First-principles data

When the etch step (*O)3Si(NH2) + HF(g) → (*O)3SiF + NH3(g) (HF replacing NH2) on low-cristobalite SiO₂(101) with 4.9 NH₂ per square nanometre (supercell cross-section 1.63 nm²) is calculated with r2SCAN+rVV10 (remark: the surface is metastable, as it has a lower form), the highest occupied level of the slab relative to the vacuum level before reaction is -5.93 eV, the slab LUMO energy vs. vacuum before the reaction step is -0.50 eV, the position of the slab's highest occupied electronic level after the step and loss of any gaseous product (vacuum level set to zero) is -5.96 eV and the lowest unoccupied energy level of the slab relative to vacuum after the reaction step and removal of any gaseous product is -0.71 eV.
When the reaction SiH2Cl* + H* → SiH2* + HCl(g) (elimination from an adsorbed fragment; the group's Cl leaves with the other site's H, and its Si atom bonds to that site) at an atom of a step's edge and a top atom bonded to it (Si-SiH2Cl and C-H) on otherwise H-covered 4H-SiC(000-1) with bilayer steps (2.62 nm² cell) is calculated with transition-state theory on RPBE//r2SCAN+rVV10 (remark: not checked against measurements), the common logarithm of the reaction rate constant over the barrier (s⁻¹) at T = 1100 °C is 2.9, the common logarithm of the reaction rate constant over the barrier (s⁻¹) at T = 1350 °C is 4.4 and the common logarithm of the reaction rate constant over the barrier (s⁻¹) at T = 1600 °C is 5.6.
When a S-for-O substitution complexed with a Si-for-Hf substitution in m-hafnium(IV) oxide (charge +1, spin 1/2, on the O site with 4 Hf at a mean 2.20 Å, about C1 symmetry, nucleus: O with 1 Si at 1.76 Å and 2 Hf at 2.12 to 2.19 Å, 2.62 Å from the atom with the most spin) is calculated with r2SCAN on HSE06 geometries (remark: this charge is never the stable one; in a test radical the isotropic part was over 25% off the all-electron value), the ¹⁷O Fermi contact term is -4.96 MHz and the uniaxial hyperfine constant b of the oxygen-17 nucleus (A∥ = a + 2b) is -3.07 MHz.
When interstitial O (1.7 Å into the amorphous Al2O3 from the electrode's outer plane; nearest its centre are O at 0.0 Å, Al at 1.7 Å and Ti at 1.7 Å) in a stack of TiN(001)/amorphous Al₂O₃/TiN(001) with an excess of 5.2 O atoms nm⁻² is calculated with PBEsol on r2SCAN geometries (remark: atoms' shifts narrowly missed their lab check; one small model of the interface; the stack has a lower, rebuilt form; includes a wider rearrangement of the stack; atoms move off their sites), the initial-state Al 2p binding energy shift due to the defect, for a single atom 1.7 Å from the defect centre is -0.76 eV, the initial-state Ti 2p binding energy shift due to the defect, for a single atom 1.7 Å from the defect centre is -0.05 eV, the initial-state N 1s binding energy shift due to the defect, for a single atom 2.7 Å from the defect centre is -0.19 eV, the initial-state O 1s binding-energy shift caused by the defect (one atom 2.8 Å from the defect's centre, the 4th highest in value of 4 sorts there) is -0.85 eV, the defect-induced ΔE_B(O 1s) (initial state, one atom 2.8 Å from the defect center, 3rd highest of 4 distinct values there) is -0.08 eV and the defect-induced initial-state O 1s binding-energy shift for one atom 2.8 Å from the defect center (2nd highest value among 4 site types at that distance) is 0.00 eV.
We ran r2SCAN+rVV10//rev-vdW-DF2 on H adatom on Mo(321) precovered with 12.6 NH per nm² (cell cross-section 1.11 nm^2) (remark: the same calculation in rev-vdW-DF2 missed its lab check on clean surfaces) and found that its formation energy referenced to gas-phase H₂ is -0.79 eV and its ΔΔE_ads vs. clean surface (positive = weaker binding) is 0.11 eV.
We ran optB88-vdW//rev-vdW-DF2 on the reaction Ru(EtCp)2* → Ru(EtCp)* + (EtCp)* on Ru(10-15) (remark: the same calculation in rev-vdW-DF2 missed its lab check; an adsorbate's ring lies on the surface, and has nearly left its metal) and found that its barrier height from the adsorbed reactant to the transition state is 0.00 eV.
When Mg on Al's site next to a vacancy of Al in wurtzite AlN in P63mc (net spin 2 μB at charge -2 and 1 μB at charge -3) is calculated with r2SCAN (remark: the pair isn't bound at some charges; such barriers missed their lab check, and real ones can be far lower), the Marcus barrier height for electron trapping at the defect with charge -2 is 1.67 eV.
When zirconium(III) nitride in Fm-3m (relaxed [111] tensile loading at a fixed hydrostatic pressure of 4 GPa, with the pressurized crystal as the stress and strain reference) is calculated with PBEsol (remark: not checked against measurements; in r2SCAN an instability sets in before the peak), the ideal tensile strength (ITS, first local maximum in true stress) is 98.5 GPa and the engineering strain at the peak of the tensile stress–strain curve is 42.5 %.
We ran r2SCAN on He diffusing interstitially in iridium(IV) oxide in P4₂/mnm (highest-lying saddle-point configuration for helium migration in the [001] direction, with 4 O and 4 Ir beside the migrating atom) (remark: rough, from a coarse k-mesh) and found that its relaxation volume ΔV_rel is 2.3 Å^3.
We ran r2SCAN+rVV10 on the reaction Mg-O + HF → Mg-F + H-O of one molecule with one Mg-O bond in a-MgAl₂O₄ (at a representative 2.09 Å Mg–O bond, with the attacked Mg coordinated by 4 O, and the leaving O by 2 Al and 2 Mg at 84°, 102° and 129° to that bond) (remark: a learned potential made the glass; the molecule falls apart with no barrier) and found that its calculated Γ–Γ gap of the periodic cell in the product configuration is 4.26 eV.
When SiF₂I₂* → SiFI₂* + F* on Si-terminated HfSi(210) (b < c < a) is calculated with harmonic transition-state theory on RPBE//rev-vdW-DF2 (remark: it probably has a faster way to split), the common logarithm of the rate constant of the back reaction in s⁻¹ per site, at 300 °C and unit coverages is -2.8 and the log10 of the reactive uptake coefficient per gas-surface collision at T = 300 °C is -4.6.
When the reaction O(surface) + 1/2 S2(g) → S(surface) + 1/2 O2(g) on (111) surface of bixbyite Y₂O₃, initially bare, after O→S exchange of 6.2 per square nanometre (1.94 nm^2 surface supercell) is calculated with RPBE//r2SCAN+rVV10 (remark: not checked against measurements; a rebuilt layer, which a real surface needn't reach), the integral reaction energy at this coverage, averaged from zero coverage is 1.75 eV.
When the reaction Sr-O + H2 → Sr-H + H-O of one molecule with one Sr-O bond in a-SrTiO₃ (at a representative 2.48 Å Sr–O bond, with the attacked Sr coordinated by 6 O, and the leaving O by 1 Ti and 3 Sr at 99°, 110° and 149° to that bond) is calculated with transition-state theory on r2SCAN+rVV10 (remark: not checked against measurements; a learned potential made the glass; other bonds change too; reducing the cations instead may be far more favourable; the attacked bond doesn't fully break; no tunnelling or back reaction), the log10 of the frequency factor in s⁻¹ at 25 °C, zero-point term included is 12.6, the log10 of the frequency factor in s⁻¹ at 400 °C, zero-point term included is 12.7 and the log10 of the frequency factor in s⁻¹ at 900 °C, zero-point term included is 12.7.
We ran ωB97M-V//ωB97X-D3(BJ) on gaseous SbCl(NiPr2) (name: chloro(diisopropylamido)antimony) (remark: not checked against measurements) and found that its adiabatic electron affinity (EA_a) is 1.61 eV.
We ran HSE06 on r2SCAN geometries on an O atom (bonded to 1 In and 2 Ga; 3.70 Å from the defect) at interstitial H (charge -1; as a hydroxyl; nearest metals Ga at 2.5 Å, Ga at 2.6 Å, In at 2.8 Å, Ga at 2.8 Å and Ga at 3.6 Å) in amorphous mixed oxide of indium, gallium and zinc in the atomic proportions 1:4:1 (remark: such values missed their lab check; a learned potential made the glass; metals trap two of the electrons, and in HSE06 such forms are almost never as stable as charge +1) and found that its ¹⁷O quadrupolar coupling constant C_Q is 3.60 MHz.
When a free-standing (011) film of 8 cation layers cut from polar orthorhombic (Pca21) Hf0.5Zr0.5O2 (polar axis c, Hf and Zr in alternate planes, with 2 × (F⁻ added on the positive face and O replaced by F on the negative face) per 37 Å² cell) is calculated with r2SCAN+rVV10 (remark: not checked against measurements; it may have no barrier to the lower form; only metastable), the ECN of cation layer 7 from the P+ surface is 6.5 and the ECN of cation layer 8 from the P+ surface is 4.8.